compound & symmetry & case & functional & result \\
\hline
Mn2CoO3 & Immm & (001) surface, 4.5 Å film & DFT-PBE & DOS within ~0.2 eV of E$_F$ 0.706 states/eV per atom; spin polarization near the Fermi level -30.39 %; maximum local spin moment 4.522 μB \\
ordered PbGeS$_{0.5}$Se$_{0.5}$Te & Pmm2, orthorhombic & - & DFT-PBE & average distance between Ge and its 6 nearest neighbours 3.099 Å \\
RuRh (001) & C2/m, No. 12 & 16.5 Å thick & SevenNet-0 (machine-learned potential) & surface energy σ 2.2 J m-2 \\
Si5C2Ge3 & Imm2 & (100) surface, 5.2 Å film & DFT-PBEsol & average nearest-neighbor distance 2.105 Å; extent of the slab's atomic coordinates along the surface normal 4.980 Å; minimum nearest-neighbour distance 1.811 Å \\
CdPbSeTe (11-20) & P3m1, No. 156 & 11.6 Å thick & optB88-vdW & ionization potential (IP) 5.0 eV \\
HfTiSi$_2$O$_8$ & Imm2, No. 44 & - & DFT-PBEsol & hole conductivity effective mass (directional harmonic mean) 1.649 m₀ \\
Mn$_2$RuPtP$_2$ (100) & Pmn2$_1$, No. 31 & 7.3 Å thick & DFT-PBEsol & average nearest-neighbor distance 2.312 Å; extent of the slab's atomic coordinates along the surface normal 6.140 Å; minimum nearest-neighbour distance 2.267 Å \\
rutile HfO2 & P42/mnm & (001) surface, 6.4 Å film & DFT-PBE & ionization potential (IP) 6.4 eV \\